compound	symmetry	functional	remark	formation energy [eV/atom]
Pd3PtAg2Ga2	I4mm	AM05	doubtful: it includes the strain energy of another functional's geometry	-0.4
Ni2Cu2Al	I4/mmm	PET-OMat-S (machine-learned potential)	-	-0.3